Simulation summary

DFT-PBEsol run on PtCu3 (space group P4/nmm, tetragonal), -2.4% equibiaxial strain in (001) finished: density of states within about 0.2 eV of the Fermi level = 0.523 states/eV per atom, mean in-plane stress, positive in tension = -3.491 GPa